Simulation summary

HSE06 predicts that interstitial carbon near the interface of nitridated SiO2 on 4H-polytype SiC(11-20) (a-SiO2, 0.1 Å from interface 2, neighbours 1 H + 1 N + 1 Si at q = +2, 1 O + 2 Si at q = -2) (remark: one site in one model; includes a wider rearrangement of the stack; its rebonding leaves an atom further out short of a bond; the defect moves or rebonds away from this site; not converged with the cell's size; this method missed its lab check) has an effective correlation energy U (negative for negative-U behavior), charge state -1 of -0.73 eV.